According to GGA-PBEsol, α-quartz SiO2 (-2.4% equibiaxial strain in (0001)) has an electron effective mass of 0.49 m0. In experiments on SiO2 (amorphous), the electron mass is 0.5 m_e (film, tunnelling effective mass, thermally grown thin oxide, Fowler-Nordheim tunnelling).
According to GGA-PBEsol, TaNb3P4 (Pmm2, #25) has a calculated VBM–CBM gap of 0.00 eV.